First-principles data

| Crystal | Space group | Case | Functional | Remark | Result |
|---|---|---|---|---|---|
| TiW2Mn intermetallic | P4/nmm | Mn-site Mo, dopant: Mo, 25% | vdW-DF2 | - | density of states within about 0.4 eV of the Fermi level 0.733 states/eV per atom |
| Mn7CdO12 | Im-3 | - | HSE06 hybrid DFT | - | density of states within about 0.4 eV of the Fermi level 0.099 states/eV per atom; spin polarisation near the Fermi level 100 %; largest spin moment on one atom 3.598 μB |
| IrZnGa | P-62m | - | r2SCAN meta-GGA | - | density of states within about 0.4 eV of the Fermi level 0.346 states/eV per atom |
| AlB2-type MgB2 | - | Mg-site Be, sublattice concentration 1/24 | MS-B86bl | - | density of states within about 0.4 eV of the Fermi level 0.200 states/eV per atom |
| lanthanum ruthenium iron phosphide (LaRuFeP2) | I-4m2 | La-site Hf, sublattice concentration 1/5 | r2SCAN+SOC | - | density of states within about 0.4 eV of the Fermi level 0.496 states/eV per atom |
| NbWMoS6 | P3m1 | neutral S-on-W antisite, 36-atom cell | SOGGA | - | density of states within about 0.4 eV of the Fermi level 0.362 states/eV per atom |
| Heusler MnCo2Si | Fm-3m | Si-site Sb, sublattice concentration 1/8 | HSEsol | - | density of states within about 0.4 eV of the Fermi level 0.248 states/eV per atom; spin polarisation near the Fermi level 34.03 %; net spin moment of the cell 41.31 μB; largest spin moment on one atom 3.528 μB |
| ordered In3Se3.5S0.5 | R-3m | intermediate pair | BEEF-vdW | - | density of states within about 0.4 eV of the Fermi level 0.182 states/eV per atom |
| W3Mo2GeSi9 | Fmm2 | neutral W vacancy defect (next to 10 Si), 45 atoms per supercell | DFT (PBEsol) | - | density of states within about 0.4 eV of the Fermi level 0.141 states/eV per atom |
| TiAuCu2 | Fm-3m | - | OFR2 | - | density of states within about 0.4 eV of the Fermi level 0.596 states/eV per atom |
| MgY2Ni9 | C2/m | - | HSE06 hybrid DFT | - | density of states within about 0.4 eV of the Fermi level 0.289 states/eV per atom; spin polarisation near the Fermi level 16.41 %; largest spin moment on one atom 0.713 μB |
| Ta5NbC6 | P-3m1 | neutral B interstitial, 48-atom cell | r2SCAN+SOC | - | density of states within about 0.4 eV of the Fermi level 0.293 states/eV per atom |
| platinum boride (Pt3B) | P6_322 | - | AM05 | - | density of states within about 0.4 eV of the Fermi level 0.424 states/eV per atom |
| TiMo5PtAl intermetallic | Pmm2 | neutral Pt vacancy defect, 32 atoms per supercell | HSE06 hybrid DFT | doubtful: the average over energy may be far from the value at the Fermi level itself, and can even change the other way | density of states within about 0.4 eV of the Fermi level 0.710 states/eV per atom |
| ScNi4As2 | P42/mnm | - | HSE12 | - | density of states within about 0.4 eV of the Fermi level 0.431 states/eV per atom |
| HfTaS2Te2 | P3m1 | - | rMS-RPBEl | - | density of states within about 0.4 eV of the Fermi level 0.437 states/eV per atom |